{"formula": "BiSbSTe2", "case": "sheet", "xc": "PW91", "remark": "doubtful", "ionization energy [eV]": 6.02}
{"formula": "orthorhombic tantala", "sg": "Cmmm", "case": "(010) facet, 13.0 Å thick", "xc": "LDA", "ionization energy [eV]": 5.91}